First-principles data

With RPBE//r2SCAN+rVV10, we obtain for the etch step (*O)SiF3 + HF(g) + NH3(g) → *OH + NH3(g) + SiF4(g) (HF breaking the last Si-O back bond, with NH3 as the proton's relay; once the site has reacted with 2 HF) on amorphous SiO2 surface with 1.4 free OH/nm² (at the Si that starts bonded to F at 1.56, F at 1.57, F at 1.58 and O at 1.59 Å, whose 1.59 Å bond breaks, 1.45 nm² cell) (remark: r2SCAN+rVV10 missed its lab check on barriers; a barrierless path may exist; a higher saddle may lie on the way; one patch of a glass that a learned potential made; one site of one small amorphous model; the saddle covers only a later part of the step; the surface is metastable, as it has a lower form) an activation barrier (from the start of the path) of 0.35 eV, a transition-state energy (relative to the separated reactants) of -0.40 eV and an overall barrier (largest rise from any state to a later one, desorption included) of 0.40 eV.
With r2SCAN+rVV10, we obtain for the reaction O-H* + BCl3 → O-BCl2* + HCl (first ligand exchange) on hydroxylated m-HfO2(-111) slab carrying 2.3 terminal OH and 2.3 bridging OH groups per square nanometre (1.31 nm² cell) (remark: this method missed its lab check on barriers; a higher saddle may lie on the way; other bonds change too; the saddle may be that of another motion) an activation barrier (from the adsorbed state) of 0.84 eV.
Calculations on the reaction CH2* → CH* + H* (decomposition of an adsorbed fragment; the group's H moves to a surface Ge atom that is bonded to its site) bridging neighbouring atoms of two dimers in one row (Ge and Ge) on Ge(001)-(2×1) with no spectator adsorbates around the reaction site (2.56 nm² cell) with rev-vdW-DF2//r2SCAN+rVV10 (remark: r2SCAN+rVV10 missed its lab check on barriers; the surface rearranged as it relaxed) yield an activation barrier of 2.65 eV.
With RPBE//r2SCAN+rVV10, we obtain for the etch step (*GeH)(*Si)2Si(OH) + HF(g) + H2O(g) → (*GeH)(*Si)2SiF + H2O(g) + H2O(g) (HF replacing OH, with H2O as the proton's relay) on dimerized Si0.5Ge0.5(100) with OH at the Si end and H at the Ge end of each dimer, on alternating sides of the row (at the Si that starts bonded to O at 1.66, Si at 2.35, Si at 2.36 and Ge at 2.47 Å, whose 1.66 Å bond breaks, 1.22 nm² cell) (remark: r2SCAN+rVV10 missed its lab check on barriers; one random arrangement of the alloy; the saddle covers only part of the step) an activation barrier (from the adsorbed state) of 0.91 eV, a transition-state energy (relative to the separated reactants) of 0.32 eV, a reverse barrier (from the adsorbed products) of 0.83 eV and an overall barrier (largest rise from any state to a later one, desorption included) of 0.91 eV.
Calculations on the etch step (*N)2SiF2 + HCl(g) → (*N)SiClF2 + *NH (HCl breaking the Si-N back bond; once the site has reacted with 1 HF) on amorphous Si3N4 slab bearing 4.3 NH2 and 4.3 NH per square nanometer of surface (at the Si that starts bonded to F at 1.59, F at 1.61, N at 1.73 and N at 1.75 Å, whose 1.73 Å bond breaks, 1.16 nm² cell) with HSE06-D3(BJ)//r2SCAN+rVV10 (remark: r2SCAN+rVV10 missed its lab check on barriers; a higher saddle may lie on the way; a proton is already shared or passed in the adsorbed state; its edge-sharing tetrahedra may be unusually reactive; one patch of a glass that a learned potential made; one site of one small amorphous model; the surface is metastable, as it has a lower form) yield an activation barrier (from the adsorbed state) of 1.88 eV.
With HSE06-D3(BJ)//r2SCAN+rVV10, we obtain for the etch step COF2(g) → COF (on 1 Al and 1 O) + F (on 1 Al), with the surface's O-Al parted (COF2 breaking its C-F bond) on bare amorphous Al2O3 (1.11 nm² cell) (remark: not checked against measurements; one patch of a glass that a learned potential made; the path starts from an adduct; the saddle covers only a later part of the step) an activation barrier (from the adsorbed state) of 0.10 eV and a transition-state energy (relative to the separated reactants) of -1.57 eV.
With r2SCAN+rVV10, we obtain for the reaction O-H* + WF6 → O-WF5* + HF (first ligand exchange) on hydroxylated bixbyite Y2O3(111), with 3.1 bridging OH per nm² (1.94 nm² cell) (remark: this method missed its lab check on barriers; a higher saddle may lie on the way; a more strongly bound state lies off this path; other bonds change too) an activation barrier (from the adsorbed state) of 1.58 eV.
With RPBE//r2SCAN+rVV10, we obtain for the reaction AsH3(g) + Cl* → AsH2* + HCl(g) (exchange with a surface group; the molecule's H atom bonds to the surface group's Cl atom, and the rest of the molecule stays on the surface) at a surface Ga atom on otherwise unpassivated GaAs(110) surface (a neighbouring As bears H, 1.35 nm² cell) (remark: not checked against measurements; the barrier may be largely the molecule's release from another site) an activation barrier (from the adsorbed state) of 1.15 eV, a transition-state energy (relative to the separated reactants) of 0.98 eV, a reverse barrier (from the adsorbed products) of 0.11 eV and an overall barrier (largest rise from any state to a later one, desorption included) of 1.15 eV.